DFT results

r2SCAN+U run on monoclinic FePO4 finished: D_calc = 3.01 g/cm^3, energy above the lowest-energy combination of other phases = 11 meV/atom; vs lab value: density = 3.049 g/cm³ (γ, crystal structure)
r2SCAN+U run on Cr2P2O7 in C2/m finished: net magnetization = 0.00 μ_B/atom